Computed values

Within PBE0-D3(BJ)//ωB97X-D3(BJ), the gas-phase insertion RhCl3 + SiHCl → Rh(SiHCl2)Cl2 (remark: the same calculation in ωB97M-V missed its lab check on transition metals' reaction enthalpies; a ground state's spin is unsure) is found to have a reaction enthalpy at 298 K of -382.0 kJ/mol. Within PW6B95-D3(BJ)//ωB97X-D3(BJ), the gas-phase ligand exchange SiHF3 + AlH3 → SiH2F2 + AlH2F (remark: not checked against measurements) is found to have a reaction enthalpy at 298 K of -29.9 kJ/mol. the gas-phase ligand exchange B(CH3)3 + SiCl(CH3)3 → BCl(CH3)2 + Si(CH3)4 was studied in CCSD(T)//ωB97X-D3(BJ) (remark: not checked against measurements), where its reaction enthalpy at 298 K equals 14.3 kJ/mol. Within ωB97M-V//ωB97X-D3(BJ), the gas-phase ligand exchange Sc(Me-amd)3 + BH3 → ScH(Me-amd)2 + BH2N(C(CH3)(NCH3))(CH3) (Me-amd: N,N'-dimethylacetamidinate) (remark: not checked against measurements) is found to have a reaction enthalpy at 298 K of 46.7 kJ/mol, a Gibbs energy of reaction at 100 °C and 1 bar of 32.0 kJ/mol, a Gibbs energy of reaction at 200 °C and 1 bar of 27.5 kJ/mol, a Gibbs energy of reaction at 300 °C and 1 bar of 22.9 kJ/mol and a Gibbs energy of reaction at 400 °C and 1 bar of 18.2 kJ/mol.